crystal  space group  case  functional  remark  result
B2 LuAu  Pm-3m  r2SCAN structure  r²SCAN  -  areal ballistic conductance for transport normal to the (001) plane 0.609 ×10¹⁵ S/m²; areal ballistic conductance for transport normal to the (110) plane 0.690 ×10¹⁵ S/m²; areal ballistic conductance for transport normal to the (111) plane 0.733 ×10¹⁵ S/m²
PdLa  Cmcm, #63  -  r²SCAN  not checked against measurements  areal ballistic conductance for transport normal to the (001) plane 0.725 ×10¹⁵ S/m²; areal ballistic conductance for transport normal to the (100) plane 0.551 ×10¹⁵ S/m²; areal ballistic conductance for transport normal to the (010) plane 0.505 ×10¹⁵ S/m²; areal ballistic conductance for transport normal to the (110) plane 0.563 ×10¹⁵ S/m²; areal ballistic conductance for transport normal to the (101) plane 0.674 ×10¹⁵ S/m²; areal ballistic conductance for transport normal to the (011) plane 0.691 ×10¹⁵ S/m²
β-PdH  -  relaxed using the r2SCAN functional  r2SCAN + SOC  the lattice has imaginary phonons at 295 K in one or more functionals  areal ballistic conductance for transport normal to the (001) plane 0.839 ×10¹⁵ S/m²; areal ballistic conductance for transport normal to the (110) plane 0.844 ×10¹⁵ S/m²; areal ballistic conductance for transport normal to the (111) plane 0.824 ×10¹⁵ S/m²
Zn4La  Cmcm, #63  r²SCAN geometry, c < a < b setting  PBEsol  -  areal ballistic conductance for transport normal to the (001) plane 0.515 ×10¹⁵ S/m²; areal ballistic conductance for transport normal to the (100) plane 0.420 ×10¹⁵ S/m²; areal ballistic conductance for transport normal to the (010) plane 0.410 ×10¹⁵ S/m²; areal ballistic conductance for transport normal to the (110) plane 0.421 ×10¹⁵ S/m²; areal ballistic conductance for transport normal to the (101) plane 0.473 ×10¹⁵ S/m²; areal ballistic conductance for transport normal to the (011) plane 0.501 ×10¹⁵ S/m²